Calculated properties

Within HSE06, P$_{Al}$ in α-Al$_{2}$O$_{3}$ (#167) (charge +1, spin 1/2, about C3 symmetry, nucleus: Al with 6 O at 1.84 to 1.96 Å, 3.17 Å from the atom with the most spin, mean of 3 alike) (remark: this charge is never the stable one; the isotropic part lacks core polarization) is found to have an isotropic ²⁷Al HFCC of 3.57 MHz and a b(²⁷Al) = (A$_{∥}$ − A$_{iso}$)/2 of 0.59 MHz.
The (H$_{i}$ + V$_{Al}$) complex in 2H-AlN (charge +1, spin 3/2, about Cs symmetry, nucleus: Al with 4 N at 1.87 to 1.89 Å, 1.89 Å from the atom with the most spin, mean of 2 alike) was studied in DD-PBE0 on HSE06 geometries (remark: a state with opposed spins is lower; the ground state is unsure; the isotropic part lacks core polarization), where its isotropic ²⁷Al HFCC equals -9.59 MHz and its b(²⁷Al) = (A$_{∥}$ − A$_{iso}$)/2 equals 0.30 MHz.